DFT results

Crystal; Space group; Case; Functional; Remark; Magnetization M [μ_B/atom]
Fe4 Pd2 Pt3; C2/m; -; DFT-r2SCAN; -; 1.6
Co1 Fe3 Mn3(112̄0) slab; R3m; 6.1 Å film; DFT-PBEsol; "not the ground state; doubtful"; 1.2
Co4 Ni8 Pt1(110) slab; C2/m; 9.6 Å film; DFT-HSE06; -; 1.2
As2 Ca1 O8 V1; C2/m; -; DFT-PBEsol; -; 0.1